With r²SCAN+SOC, we obtain for a neutral Rh-on-Sn antisite (site 1 of 3) in Ba2RhIr3Sn4 (space group P-4m2) (30-atom cell) a N(E) within ~0.4 eV of EF of 0.623 states/eV per atom. Calculations on P3W2 (space group C2/m, no. 12) with HSE yield a N(E) within ~0.4 eV of EF of 0.245 states/eV per atom. Calculations on Ga substituting for Si in orthorhombic PtSi (space group Pnma) (6.25% Ga) with GGA-PBEsol yield a N(E) within ~0.4 eV of EF of 0.229 states/eV per atom. With r²SCAN+SOC, we obtain for V9Mo2 (space group C2/m) a N(E) within ~0.4 eV of EF of 1.297 states/eV per atom. With N12, we obtain for Pt7Cu (space group Fm-3m) a N(E) within ~0.4 eV of EF of 1.170 states/eV per atom. With WC, we obtain for As3La4Se (space group P2/c, no. 13) a N(E) within ~0.4 eV of EF of 0.286 states/eV per atom. With GGA-PBEsol, we obtain for BGe3V5 (space group P6_3/mcm, no. 193) a N(E) within ~0.4 eV of EF of 0.730 states/eV per atom. With HSE, we obtain for In5S7 (space group C2/m) a N(E) within ~0.4 eV of EF of 0.115 states/eV per atom. Calculations on the neutral B interstitial in Rh3SiY2 (space group R-3m, no. 166) (supercell of 24 atoms) with GGA-PBEsol yield a N(E) within ~0.4 eV of EF of 0.480 states/eV per atom. Calculations on Lu substituting for In in rock-salt InSe (space group Fm-3m) (1 in 16) with rev-vdW-DF2 yield a N(E) within ~0.4 eV of EF of 0.425 states/eV per atom. With BEEF-vdW, we obtain for a neutral Ga self-interstitial in AgGa3Ge4Sr2 (space group P-4m2, no. 115) (supercell of 30 atoms) a N(E) within ~0.4 eV of EF of 0.307 states/eV per atom. Calculations on ordered Ta0.5Nb2.5Cd2 (space group Cmmm, no. 65) with r²SCAN yield a N(E) within ~0.4 eV of EF of 0.597 states/eV per atom and an energy of mixing ΔE_mix (reference states: Ta3Cd2 and Nb3Cd2, both in space group I4/mmm) of -2.377 meV atom⁻¹. Calculations on Pt substituting for Rh (8-fold site) in GaRh4Sc3 (space group R-3m, no. 166) (1/16 substitution) with HSE yield a N(E) within ~0.4 eV of EF of 0.271 states/eV per atom. Calculations on IrSi3Y (space group I4mm, no. 107) with r²SCAN+D3(BJ)+SOC yield a N(E) within ~0.4 eV of EF of 0.261 states/eV per atom. With GGA-PBEsol, we obtain for a neutral Hf vacancy (next to 5 Ge, 5 Hf and 5 Ti) in Hf5Ti5Ge6 (space group Amm2) (32-atom cell) a N(E) within ~0.4 eV of EF of 0.620 states/eV per atom. With GGA-PBEsol, we obtain for Mo substituting for Ta in AsFeTa (space group Pnma, no. 62) (1/8 substitution) a N(E) within ~0.4 eV of EF of 0.606 states/eV per atom. Calculations on B3Ru2 (space group P6_3/mmc, no. 194) with r²SCAN+rVV10 yield a N(E) within ~0.4 eV of EF of 0.202 states/eV per atom. Calculations on a neutral W antisite on the Mo site in MoNb2TaW4 (space group Pmmm, no. 47) (supercell of 32 atoms) with r²SCAN yield a N(E) within ~0.4 eV of EF of 0.510 states/eV per atom. Calculations on Mg substituting for Zn (11-fold site) in LaPt4Zn6 (space group P-6m2, no. 187) (1/18 substitution) with HISS yield a N(E) within ~0.4 eV of EF of 0.297 states/eV per atom. With MS-B86bl, we obtain for Bi substituting for Ag in RhAgF6 (space group R-3) (1 in 4) a N(E) within ~0.4 eV of EF of 0.418 states/eV per atom, a DOS spin polarization near EF of -60.05 %, a total spin moment per cell of 6.002 μ_B and a largest atomic spin magnetic moment of 0.702 μ_B. Calculations on a neutral Al-on-C antisite in Ti8AlC4 (space group C2/m) (26-atom cell) with r²SCAN yield a N(E) within ~0.4 eV of EF of 0.640 states/eV per atom. Calculations on Pb substituting for Al (10-fold site) in Hf2TiRh2NiAl3 (space group Amm2) (1 in 9) with GGA-PBEsol yield a N(E) within ~0.4 eV of EF of 0.484 states/eV per atom. With HSE, we obtain for Se substituting for Te (site 2 of 2) in As2PTe3Y6 (space group P-1, no. 2) (1/9 substitution) a N(E) within ~0.4 eV of EF of 0.292 states/eV per atom. Calculations on P substituting for Se (next to 1 Ta and 2 W) in NbSe8Ta2W (space group Pmm2, no. 25) (1/16 substitution) with rev-vdW-DF2 yield a N(E) within ~0.4 eV of EF of 0.563 states/eV per atom. With HSE, we obtain for Pt3SnSr2 (space group R-3m, no. 166) a N(E) within ~0.4 eV of EF of 0.368 states/eV per atom. Calculations on Ni substituting for Zn in ZnIn7 (space group Fm-3m) (1 in 4) with HISS yield a N(E) within ~0.4 eV of EF of 0.425 states/eV per atom. Calculations on Cd substituting for Bi in BiSbZr6 (space group Pm-3, no. 200) (1/4 substitution) with r²SCAN-L yield a N(E) within ~0.4 eV of EF of 1.295 states/eV per atom. Calculations on As2FeRhSr (space group I-4m2, no. 119) with GGA-PBEsol yield a N(E) within ~0.4 eV of EF of 0.545 states/eV per atom. Calculations on Mo substituting for Fe (next to 4 Al and 10 Fe) in triiron aluminide (space group P4/mmm, no. 123) (1/24 substitution) with rMS-RPBEl yield a N(E) within ~0.4 eV of EF of 0.972 states/eV per atom, a DOS spin polarization near EF of -23.70 %, a total spin moment per cell of 45.73 μ_B and a largest atomic spin magnetic moment of 2.317 μ_B. Calculations on Ta3Nb2Ge (space group Cmmm) with OFR2 yield a N(E) within ~0.4 eV of EF of 0.765 states/eV per atom. Calculations on Al5Fe6Mn (space group Cmmm, no. 65) with HSE yield a N(E) within ~0.4 eV of EF of 0.312 states/eV per atom, a DOS spin polarization near EF of -21.97 % and a largest atomic spin magnetic moment of 3.436 μ_B. With r²SCAN, we obtain for the neutral Pt vacancy (site 1 of 2) in NbPt3 (space group I4/mmm, no. 139) (supercell of 36 atoms) a N(E) within ~0.4 eV of EF of 0.511 states/eV per atom.